Simulation summary

Crystal & Symmetry & Method & Volume [Å3/atom] \\
\hline
Ga2AsSeBr & Cmc2_1, no. 36 & rev-vdW-DF2 & 26.3 \\
Ba2PbO3 & Cm, no. 8 & DFT-r2SCAN & 20.6 \\
KPt2P2 & I4/mmm, no. 139 & DFT-r2SCAN & 21.8 \\
W2ReB12 & Cmcm, no. 63 & DFT-r2SCAN & 8.2 \\